N2H4(ads) → 2 NH2(ads) on Rh(111) with 6.0 preadsorbed Cl atoms per nm², supercell area of 1.01 nm²
functional: RPBE//rev-vdW-DF2
remark: the barrier may be too low, as DFT didn't follow the whole path; any barrier to entering the layer is left out
apparent activation barrier, referenced to the gas-phase reactant: 0.05 eV

the reaction Al(CH3)Br2* → AlBr2* + CH3* on Mo(110)
functional: rev-vdW-DF2
remark: this method missed its lab check; a lower path, on which other bonds change too, may exist; only an estimate, as no saddle converged; a reactant or product has no intact minimum
apparent activation barrier, referenced to the gas-phase reactant: -0.06 eV

RuO3* → RuO2* + O* on Ru(0001) already carrying 5.9 × 10¹⁴ I adatoms/cm², supercell area of 1.02 nm²
functional: rev-vdW-DF2
remark: this method missed its lab check on clean surfaces' barriers; the saddle has no imaginary mode on a rigid slab; any barrier to entering the layer is left out
apparent activation barrier, referenced to the gas-phase reactant: -2.80 eV